Simulation summary

HfPtSi [Pnma], (010) surface, 7.7 Å thick layer by PBE (remark: doubtful: it includes the strain energy of another functional's geometry) → surface energy 2.24 J/m2
HfZrC2 [P4/mmm], (110) surface, 9.2 Å thick layer by rev-vdW-DF2 (remark: doubtful: it includes the strain energy of another functional's geometry) → surface energy 2.01 J/m2
PtGe2 [Pnnm], (010) surface, 15.5 Å thick layer by LDA (remark: doubtful: it includes the strain energy of another functional's geometry) → surface energy 1.38 J/m2
Ta2S5 [Pmmn], (010) surface, 7.5 Å thick layer by PBEsol → surface energy 0.61 J/m2